Calculated properties

We ran RPBE//rev-vdW-DF2 on C<sub>2</sub>H<sub>2</sub>/Mo(321) (remark: the same calculation in rev-vdW-DF2 missed its lab check) and found that its adsorption energy E<sub>ads</sub> (negative = bound) is -3.15 eV and its formation energy with CH<sub>4</sub>(g) and H<sub>2</sub>(g) as reference states is 1.38 eV. We ran r2SCAN+rVV10 on butanethiol adsorbed on bare (0001) face of cobalt (slab cell with a surface area of 0.84 nm²) and found that its closest S···Co contact, S of the molecule to Co of the surface is 2.20 angstrom and its total Bader charge of the adsorbed molecule is -0.09 e. When In-doped layered hexagonal GaN (16.7% of cation sites, layers held flat) (zero external stress, random alloy modelled by one Ga<sub>40</sub>In<sub>8</sub>N<sub>48</sub> SQS) is calculated with r2SCAN+rVV10, the effective coordination of Ga atoms is 3.4, the mean bond length around Ga is 1.941 angstrom, the effective coordination of In atoms is 4.3, the mean bond length around In is 2.149 angstrom, the effective coordination of N atoms is 3.4 and the mean bond length around N is 1.963 angstrom. We ran RPBE//r2SCAN+rVV10 on the reaction C2H5* → H* + C2H4(g) (β-hydride elimination; the group's β H atom goes to the C atom that bore the alkyl) at two neighbouring atoms of a step's edge (C-C2H5 and C-H) on bilayer-stepped 4H-SiC(0001), otherwise H-saturated (lateral cell area of 2.62 nm²) (remark: not checked against measurements) and found that its reaction energy to the separated products is -0.20 eV, its reaction energy to the adsorbed products, before desorption is -0.11 eV and its desorption energy of the gaseous product is -0.09 eV. When a pair of neutral Al and Ar atoms in vacuum (lowest electronic state found, classical scattering, repulsive part of the potential, vs. center-of-mass energy) is calculated with scalar-relativistic r2SCAN (remark: not checked against measurements), the σ<sub>MT</sub>(E = 100 eV) is 3.28 Å², the σ<sub>MT</sub>(E = 300 eV) is 1.67 Å², the σ<sub>MT</sub>(E = 1000 eV) is 0.736 Å² and the σ<sub>MT</sub>(E = 3000 eV) is 0.305 Å². When oxygen vacancy in amorphous Ga–Zn–O (Ga:Zn = 1:5) (7-site average, 1 Ga + 3 Zn around O, E<sub>F</sub> = E<sub>CBM</sub>, chemical potential from ½O<sub>2</sub>) is calculated with HSE (remark: a learned potential made the glass; not checked against measurements), the formation energy at charge 0 is 3.41 eV. We ran G0W0@r2SCAN + r2SCAN relaxation energies on As on O's site in ZrO2 (Pca21) (on the 4a site with 3 Zr + 1 O neighbours at a mean 2.23 Å) (remark: a charge may not be stable; the host's gap may be too narrow; not converged with the cell's size; not checked against measurements) and found that its ε(+/0) − E<sub>v</sub> is 3.26 eV and its ε(0/-) − E<sub>v</sub> is 3.26 eV. When the reaction CO* → C* + O* on Si-terminated CoSi2(111) precovered with 16.1 Si per nm² (lateral cell area: 1.12 nm²) is calculated with rev-vdW-DF2, the r(C···O) of the scissile bond in the transition structure is 2.02 angstrom, the abs(ν<sub>imag</sub>) at the TS, rigid slab is 394 cm-1, the net charge on the adsorbate at the saddle point (Bader partitioning) is -3.27 e and the zero-point vibrational energy correction to the forward reaction barrier is -0.04 eV. When the gas-phase ion-pair formation e⁻ + CHF2O → COF2⁺ + H⁻ + e⁻ (parent molecule: difluoromethoxy radical) is calculated with r2SCAN-D4//ωB97X-D3(BJ) (remark: not checked against measurements), the thermodynamic threshold (T = 0 K) is 12.24 eV. We ran ωB97M-V//PBE0-D3(BJ) on the gas-phase reaction Al(OiPr)3 → Al(OH)(OiPr)2 + propene (remark: not checked against measurements) and found that its one-step enthalpic barrier at 298 K is 258.5 kJ/mol, its ΔG‡ (298 K, 1 bar), one step is 253 kJ/mol, its ΔG‡ (500 K, 1 bar), one step is 248 kJ/mol and its ΔG‡ (700 K, 1 bar), one step is 244 kJ/mol. When an O atom (bonded to 1 In, 1 Ga and 2 Zn at 1.95 to 2.13 Å) in In-Ga-Zn oxide (amorphous, 3:1:1 metal atomic ratio) (undefected host, quenched structure no. 2) is calculated with r²SCAN (remark: such values missed their lab check; a learned potential made the glass), the C_Q(¹⁷O) is 3.20 MHz and the quadrupolar asymmetry is 0.88. We ran RPBE on rescaled r2SCAN geometries on migration of the chlorine interstitial in titanium trialuminide (No. 139) (remark: not checked against measurements) and found that its classical energy barrier to three-dimensional migration (no ZPE) is 0.52 eV and its ZPE-corrected 3D migration barrier (ZPE from r2SCAN) is 0.50 eV. We ran LAK ΔSCF on r2SCAN geometries on a Ta atom (bonded to 1 O at 2.02 Å and 5 N at 2.14 to 2.34 Å; bonded to the added O; 4.3 Å into the electrode from the electrode's outer plane) at interstitial O (3.3 Å into the electrode from the electrode's outer plane) in a stack of TaN(001)/amorphous Al<sub>2</sub>O<sub>3</sub>/TaN(001) with an excess of 4.8 O atoms nm⁻² (remark: atoms' shifts narrowly missed their lab check; one small model of the interface; the stack has a lower, rebuilt form; includes a wider rearrangement of the stack) and found that its Ta 4f core-level shift relative to the free TaF<sub>5</sub> molecule (solid BE from E<sub>F</sub>, molecular BE from E<sub>vac</sub>) is -11.71 eV and its Ta 4f CLS vs. the average BE in the defect-free electrode interior is -0.07 eV. When an F atom (bonded to Mo, and to Ta of the surface; one of 4 alike) of intact adsorbed MoF6 on distorted cubic TaN(100) without adsorbates (adsorbed at a surface density of 0.65 × 10¹⁴ per cm²) is calculated with PBEsol ΔSCF on r2SCAN+rVV10 geometries (remark: its lab check passed, but had no case like this; the thin slab distorts; the surface is metastable, as it has a lower form; the slab is probably too thin, so it may be 0.4 eV off; at best metastable, as a reacted form is lower), the binding energy E<sub>b</sub> of the fluorine 1s level with respect to the Fermi energy after calibration to one experimental line is 684.88 eV. When an O atom (of a hydroxyl; neighbours Ga at 2.12 Å (which has 6 O), In at 2.18 Å (6 O), In at 2.33 Å (6 O); H at 0.978 Å; 0.98 Å from the defect) at interstitial H (charge +1; as a hydroxyl; nearest metals In at 2.6 Å, In at 2.8 Å, Ga at 2.8 Å, In at 2.9 Å and Ga at 3.1 Å) in In-Ga-Zn oxide (amorphous, 2:1:1 metal atomic ratio) (spectral broadening 1 eV, measured ZnO peak used as the energy calibration standard) is calculated with r2SCAN with a full core hole (remark: not checked against measurements; a learned potential made the glass), the X-ray absorption cross section at the single peak of the oxygen K edge is 1.39 Mb. When the aqueous cleavage of the Si-N bond of Si(NH2)2(OH)-NHSiH3 (a cluster model of silicon nitride) by NH2OH (by its O) (3 added explicit waters, c(etchant) = 1 mol/L, along the associative path) is calculated with ωB97M-V/SMD//B3LYP-D4 (remark: this method missed its lab check), the Gibbs energy change ΔG for forming the prereaction complex from the separated reactants at 25 °C is 20.7 kJ/mol, the G(TS1) − G(separated reactants) for Si–O formation at 25 °C is 60.2 kJ/mol, the free energy of intermediate 1 (adduct) at 25 °C with respect to the separated reactants is 23.2 kJ/mol, the G<sub>rel</sub> of intermediate 2 (adduct, 25 °C, reference: reactants at infinite separation) is -6.2 kJ/mol, the TS3 Gibbs energy vs. free reactants (2 H transfers, 25 °C) is 57.2 kJ/mol and the G<sub>rel</sub> of the 3rd intermediate (adduct, T = 25 °C, zero at isolated reactants) is 28.0 kJ/mol. When an Au<sub>Mg</sub> center in rock-salt magnesium monoxide (atoms exchanged with reservoirs of the pure elements) is calculated with r2SCAN with HSE06 band edges (remark: not checked against measurements), the ΔH<sub>f</sub> (E<sub>F</sub> = E<sub>VBM</sub> + E<sub>g</sub>/2) is 8.40 eV and the favored charge state for the Fermi level at the gap center is 0.00 e. We ran LC-ωPBE-D3(BJ)/SMD//B3LYP-D4 with no outer waters on the aqueous conversion of [NiCl4(H2O)2]²⁻ (octahedral, triplet) to [NiCl4]²⁻ (tetrahedral, triplet) (equation balanced using liquid H2O) (remark: not checked against measurements; a species may have a lower form) and found that its standard-state Gibbs free energy change (25 °C) is -32.3 kJ/mol. We ran HSE06 + Boltzmann transport with a constant mean free path on HfIr<sub>3</sub>B<sub>4</sub> (No. 176) (after r2SCAN structural relaxation) (remark: the same calculation in r2SCAN missed its lab check; so anisotropic that a polycrystal's value can lie far from the mean) and found that its Hall carrier concentration n<sub>H</sub> at 295 K (from the magnitude of the mean R<sub>H</sub>) is 1.69 ×10²² cm⁻³ and its Hall mobility per nm of mean free path at 295 K is 1.79 cm2/V·s. We ran LAK with a full core hole on r2SCAN geometries on an O atom (neighbours Zn at 1.90 Å (which has 3 O), Ga at 1.96 Å (5 O), In at 2.23 Å (5 O), In at 2.49 Å (5 O); 3.26 Å from the defect) at an O vacancy (charge +2; the missing O was bonded to 1 Ga and 2 Zn; nearest metals Zn at 2.1 Å, Zn at 3.1 Å, Zn at 3.3 Å, Zn at 3.4 Å and In at 3.4 Å) in InGaZnO<sub>4</sub> (amorphous, low density, 5.24 g/cm³) (remark: such values missed their lab check; a learned potential made the glass; includes a lasting rearrangement of the glass) and found that its oxygen K-edge absorption threshold shift ΔE relative to the same atom in the absence of the defect is -0.43 eV and its shift in the center of gravity of the O K-edge absorption relative to the same atom without the defect is -0.10 eV. We ran RPBE on rescaled r2SCAN geometries on interstitial C in CuAl2 (I4/mcm) (most stable site, C next to 4 Al, C taken from diamond) (remark: not checked against measurements) and found that its dissolution energy neglecting zero-point vibrations is 1.13 eV. We ran rev-vdW-DF2 on AlCl2 adsorbed on Al-terminated γ-TiAl(110) and found that its sum of net atomic Bader charges over the adsorbate is -0.78 e, its adsorption-induced work function shift Δφ for a surface area of 1.37 nm² per adsorbate is 0.32 eV and its harmonic ν<sub>max</sub> of the adsorbate is 411 cm-1. When a pair of neutral Zr and I atoms in vacuum (lowest-energy state found, zero impact parameter, as a function of c.m. collision energy) is calculated with scalar-relativistic r2SCAN (remark: not checked against measurements), the distance of closest approach at 300 eV is 0.966 angstrom, the distance of closest approach at 1000 eV is 0.706 angstrom and the distance of closest approach at 3000 eV is 0.502 angstrom. When the reaction B-N + NH3 → B-NH2 + H-N of one molecule with one B-N bond in threefold-coordinated (sp²) amorphous BN (bond selected as typical, B–N distance 1.47 Å, first shell of 3 N for the attacked B and 3 B for the leaving N, B–N–B angles involving the bond 110°, 122°) is calculated with r2SCAN+rVV10 (remark: barely checked against measurements; the glass is a bond-switching model; probably about 0.2 eV too low, to judge by coupled cluster on molecules; the attacked bond doesn't fully break), the transition-state energy relative to the gas-phase molecule and pristine glass is 1.39 eV.